We ran r2SCAN+U+rVV10 on WHICl (space group P2_1/m, #11) and found that its mass density is 5.75 g/cc and its energy relative to competing phases is 163 meV atom⁻¹.
We ran r2SCAN+U on CsMnInF6 (space group F-43m, #216) and found that its mass density is 4.51 g/cc and its energy relative to competing phases is 41 meV atom⁻¹.
When Mn3Se4 (space group I-42m) is calculated with r²SCAN, the mass density is 4.52 g/cc, the energy relative to competing phases is 157 meV atom⁻¹, the atomisation energy per atom is 3.50 eV per atom and the total DOS at the Fermi energy is 0.47 per eV per atom.
We ran r²SCAN on CsRhO2 (space group C2/m, #12) and found that its mass density is 4.75 g/cc, its energy relative to competing phases is -32 meV atom⁻¹ and its atomisation energy per atom is 4.07 eV per atom.
When CaMnTc2O6 (space group R3, #146) is calculated with r²SCAN, the mass density is 5.64 g/cc, the energy relative to competing phases is 52 meV atom⁻¹ and the atomisation energy per atom is 5.55 eV per atom.
When Ni3Fe2TcO8 (space group R-3m, #166) is calculated with r²SCAN, the mass density is 5.87 g/cc, the energy relative to competing phases is -27 meV atom⁻¹ and the atomisation energy per atom is 5.24 eV per atom.
When NaUN2 (space group P6_3/mmc, #194) is calculated with r²SCAN, the mass density is 7.84 g/cc, the energy relative to competing phases is 18 meV atom⁻¹ and the atomisation energy per atom is 5.29 eV per atom.
When Na2Ti3Cl8 (space group R3m, #160) is calculated with r2SCAN+rVV10, the mass density is 2.83 g/cc.
We ran GGA-PBE on RbVCl3 (space group P63/mmc) and found that its mass density is 3.02 g/cc, its energy relative to competing phases is -48 meV atom⁻¹ and its atomisation energy per atom is 3.68 eV per atom.
We ran r²SCAN on ScCuGe (space group R3m, #160) and found that its mass density is 6.01 g/cc, its energy relative to competing phases is 41 meV atom⁻¹, its atomisation energy per atom is 4.60 eV per atom and its total DOS at the Fermi energy is 0.14 per eV per atom.
When Ir6PtB3 (space group R3m, #160) is calculated with GGA-PBEsol, the mass density is 19.09 g/cc and the total DOS at the Fermi energy is 0.68 per eV per atom.
When NaBaVO4 (space group P3m1, #156) is calculated with r²SCAN, the mass density is 4.26 g/cc, the energy relative to competing phases is 20 meV atom⁻¹ and the atomisation energy per atom is 5.55 eV per atom.
We ran r2SCAN+U on Cu3CrF12 (space group P2_1/c, #14) and found that its mass density is 4.30 g/cc and its energy relative to competing phases is 6 meV atom⁻¹.
When KCo3O6 (space group C2, #5) is calculated with r2SCAN+U, the mass density is 3.98 g/cc and the energy relative to competing phases is 8 meV atom⁻¹.
When Ba3Gd2Sc2O9 (space group R32) is calculated with GGA-PBE, the mass density is 6.18 g/cc, the energy relative to competing phases is -4 meV atom⁻¹ and the atomisation energy per atom is 6.26 eV per atom.
We ran r²SCAN on Na2Hg3F12 (space group P-1, #2) and found that its mass density is 5.71 g/cc, its energy relative to competing phases is 29 meV atom⁻¹ and its atomisation energy per atom is 2.43 eV per atom.